Computed values

At the transition-state theory on ωB97M-V//r2SCAN+rVV10 level, bis(cyclopentadienyl)ruthenium adsorbed on a full inhibitor layer of acetic acid (bound by AcOH + OH* → C2H3O2* + H2O; 0.7 per nm²) on SiOCH model surface of methylated a-SiO₂ (2.8 Si-CH₃/nm², 1.4 OH/nm²) (A = 1.45 nm² per cell) (remark: not checked against measurements; one patch of a glass that a learned potential made; the slab may have a lower form; with estimated vibrations) shows an Arrhenius activation energy for molecular desorption (250 °C) of 0.52 eV, a log10 of the molecular desorption rate constant in s⁻¹ at 150 °C of 10.1, a log10 of the molecular desorption rate constant in s⁻¹ at 250 °C of 11.3 and a log10 of the molecular desorption rate constant in s⁻¹ at 350 °C of 12.1.